DFT results

formula; symmetry; theory; result
MgCd2NpO6; P21/c; r²SCAN; volume 12.3 Å³ per atom
monoclinic Ba2ZrTe4; P21/m; r2SCAN+rVV10; "theoretical least direct gap 1.63 eV; theoretical band gap with spin-orbit coupling 1.56 eV"
tetragonal CaIrAl5; P4/mmm; r²SCAN; "mean Bader basin volume (Ca) 12.5 Å³; mean Bader basin volume (Ir) 42.2 Å³; mean Bader basin volume (Al) 14.5 Å³"
monoclinic C8H2Cl5N; P21/m; r²SCAN; r2SCAN gap without the coupling 2.71 eV